threefold-coordinated Si atom with one dangling bond and three C neighbours, near the interface between SiO<sub>2</sub> and 4H-SiC(1-100), 0.2 Å into the 4H-SiC from interface 1, total charge 0, reaction: Si• + HF → Si-F + H | r2SCAN + harmonic transition-state theory (remark: one path at one site in one model; the released atom ends up bonded, not free; a higher saddle may be missing; only H's modes are counted, with one too many at the saddle; no tunnelling; not checked against measurements) | forward H/D kinetic isotope effect at 125 °C 1.1 | forward H/D kinetic isotope effect at 400 °C 1.1
•N=Si2 center near the Si<sub>3</sub>N<sub>4</sub> interface with polar Al<sub>0.25</sub>Ga<sub>0.75</sub>N surfaces, 4.8 Å into the amorphous Si3N4 from interface 2, the N face, (000-1), of Al0.25Ga0.75N against Si3N4, total charge 0, reaction: N-H + H′2 → N-H′ + HH′ | r2SCAN + harmonic transition-state theory (remark: one path at one site in one model; more than one step, with one saddle converged; HSE06 and r2SCAN have different tops; only H's modes are counted; no tunnelling; not checked against measurements) | forward H/D kinetic isotope effect at 125 °C 3.9 | forward H/D kinetic isotope effect at 400 °C 2.9 | H/D KIE for the reverse step at 125 °C 3.9 | H/D KIE for the reverse step at 400 °C 2.9
O dangling bond with a single Si backbond near the SiO<sub>2</sub>/Si-strained Si<sub>0.5</sub>Ge<sub>0.5</sub>(001) interface, 5.3 Å into the amorphous SiO2 from interface 1, total charge 0, reaction: O-H → bare O + H on a nearby anion | r2SCAN + harmonic transition-state theory (remark: one path at one site in one model; only H's modes are counted; no tunnelling; not checked against measurements) | forward H/D kinetic isotope effect at 125 °C 2.6 | forward H/D kinetic isotope effect at 400 °C 2.0 | H/D KIE for the reverse step at 125 °C 2.7 | H/D KIE for the reverse step at 400 °C 2.0
single O vacancy near where noncrystalline Al<sub>2</sub>O<sub>3</sub> meets the (001) face of SnO, 2.7 Å into the amorphous Al2O3 from interface 1, total charge 0, reaction: the O vacancy + H2 → 2 H on its cations | r2SCAN+rVV10 + harmonic transition-state theory (remark: one path at one site in one model; only H's modes are counted; no tunnelling; not checked against measurements) | forward H/D kinetic isotope effect at 125 °C 1.8 | forward H/D kinetic isotope effect at 400 °C 1.9
Ge dangling bond back-bonded to three O atoms near the GeO<sub>2</sub>/Ge(001) interface, 3.7 Å into the amorphous GeO2 from interface 2, total charge 0, reaction: Ge• + HF → Ge-F + H | r2SCAN + harmonic transition-state theory (remark: one path at one site in one model; only H's modes are counted; no tunnelling; not checked against measurements) | forward H/D kinetic isotope effect at 125 °C 5.1 | forward H/D kinetic isotope effect at 400 °C 2.5 | H/D KIE for the reverse step at 125 °C 1.3 | H/D KIE for the reverse step at 400 °C 1.4
O vacancy near the interface of SiO<sub>2</sub> on relaxed Si<sub>0.25</sub>Ge<sub>0.75</sub>(001), 0.1 Å into the Si0.25Ge0.75 from interface 1, total charge +1, reaction: Si-H-Si → Si-Si + H on a nearby anion | r2SCAN + harmonic transition-state theory (remark: one path at one site in one model; only H's modes are counted; no tunnelling; not checked against measurements) | forward H/D kinetic isotope effect at 125 °C 1.9 | forward H/D kinetic isotope effect at 400 °C 1.6
a C dangling bond (backed by three Si) near the interface of Al2O3 on 4H-SiC(0001), 0.9 Å into the 4H-SiC from interface 2, the C face, (000-1), of 4H-SiC against Al2O3, total charge 0, reaction: C-H → bare C + H on a nearby anion | r2SCAN + harmonic transition-state theory (remark: one path at one site in one model; a higher saddle may be missing; only H's modes are counted, with one too many at the saddle; no tunnelling; the same calculation in HSE06 missed its lab check) | forward H/D kinetic isotope effect at 125 °C 0.8 | forward H/D kinetic isotope effect at 400 °C 0.9 | H/D KIE for the reverse step at 125 °C 0.9 | H/D KIE for the reverse step at 400 °C 0.9
•Ga≡As3 defect near the Al<sub>2</sub>O<sub>3</sub>/In<sub>0.5</sub>Ga<sub>0.5</sub>As(110) interface, 1.2 Å into the In0.5Ga0.5As from interface 1, the upper (110) face of In0.5Ga0.5As against Al2O3, total charge 0, reaction: Ga• + H2O → Ga-OH + H | r2SCAN + harmonic transition-state theory (remark: one path at one site in one model; the released atom ends up bonded, not free; a carrier stays in the bands, so the reacting atoms have another charge; only H's modes are counted; no tunnelling; not checked against measurements) | forward H/D kinetic isotope effect at 125 °C 4.6 | forward H/D kinetic isotope effect at 400 °C 2.5 | H/D KIE for the reverse step at 125 °C 2.2 | H/D KIE for the reverse step at 400 °C 1.8
O vacancy defect near the interface of an amorphous SiO<sub>2</sub> film with a β-Ga<sub>2</sub>O<sub>3</sub>(-201) substrate, 2.9 Å into the β-Ga2O3 from interface 1, total charge +1, reaction: H in the O vacancy → the vacancy + H on a nearby anion | r2SCAN + harmonic transition-state theory (remark: one path at one site in one model; only H's modes are counted; no tunnelling; not checked against measurements) | forward H/D kinetic isotope effect at 125 °C 1.6 | forward H/D kinetic isotope effect at 400 °C 1.5 | H/D KIE for the reverse step at 125 °C 4.6 | H/D KIE for the reverse step at 400 °C 2.6
oxygen vacancy near the HfSiO<sub>4</sub>/Si(001) interface, 7.1 Å into the amorphous HfSiO4 from interface 1, the upper (001) face of Si against HfSiO4, total charge 0, reaction: the O vacancy + H2 → 2 H on its cations | r2SCAN + harmonic transition-state theory (remark: one path at one site in one model; only H's modes are counted; no tunnelling; not checked against measurements) | forward H/D kinetic isotope effect at 125 °C 2.6 | forward H/D kinetic isotope effect at 400 °C 2.2 | H/D KIE for the reverse step at 125 °C 1.8 | H/D KIE for the reverse step at 400 °C 1.6
As DB (neighbors: 2 Ga, 1 Al) near the Al<sub>2</sub>O<sub>3</sub>/GaAs(001) interface (As-terminated GaAs), 1.0 Å into the GaAs from interface 2, the lower As-terminated (001) face of GaAs against Al2O3, total charge 0, reaction: As-H + H′2 → As-H′ + HH′ | r2SCAN + harmonic transition-state theory (remark: one path at one site in one model; only H's modes are counted; no tunnelling; not checked against measurements) | forward H/D kinetic isotope effect at 125 °C 2.6 | forward H/D kinetic isotope effect at 400 °C 2.2 | H/D KIE for the reverse step at 125 °C 2.7 | H/D KIE for the reverse step at 400 °C 2.2